DFT results

With MS-PBEl, we obtain for Mn₂CoSn (F-43m) (+2% (111) biaxial strain) a V/N of 15 Å³ per atom.
With HSE06 hybrid DFT, we obtain for Rb2LaBiS4 (P2/m) a CBM effective mass of 0.40 m₀.
Calculations on TiNbMoGe (P4mm) with DFT (PBEsol) yield a lowest Γ-point phonon frequency excluding acoustic modes (imaginary reported as negative) of 154.1 cm^-1, a basal-plane resistivity due to electron-phonon scattering at 300 K of 22.95 μΩ cm, a ρ_ph(300 K) along c of 36.67 μΩ cm, an electron-phonon mass enhancement parameter λ of 0.414 and an electronic mean free path ℓ at 300 K of 4.708 nm.
With HSE06 hybrid DFT, we obtain for Cu₂SiSe₃ (Imm2) a lowest Γ-point phonon frequency excluding acoustic modes (imaginary reported as negative) of 53.95 cm^-1.
Calculations on Hf₃Se₅Te (P3m1) with DFT-LDA yield a DOS within ~0.2 eV of E_F of 0.164 states/eV per atom.
Calculations on zincblende beryllium telluride (under biaxial strain of +2.4% in the (110) plane, other dimensions fixed) with GFN1-xTB (tight binding) yield a strain energy of 16.20 meV/atom and an average in-plane stress (σ_xx + σ_yy)/2 (tensile > 0) of 4.802 GPa.
With vdW-DF2, we obtain for LaYSc₂Au₄Ga₄ (C2/m) a formation energy from the elements of -0.7 eV/atom.
Calculations on BaSrCdB₂O₆ (Cm) with BLYP yield an orientationally averaged electronic relative permittivity ε_r,∞ of 3.404 and an orientationally averaged refractive index in the long-wavelength limit of 1.845.